Computed values

| Compound | Space group | Method | Energy of mixing from Cu2CdSiTe4 and Ag2CdSiTe4 in the I-42m structure [meV/atom] |
|---|---|---|---|
| CuAg3Cd2Si2Te8 | #5 | PBEsol | 2.367 |